* O6 Sr1 V2 (Pnma, #62), at 300 K: r²SCAN percentage ratio of third-order to harmonic forces under classical thermal sampling 15, % of heat-carrying phonon scattering from 4ph processes 7, percent of lattice heat conduction due to interband phonon tunneling 13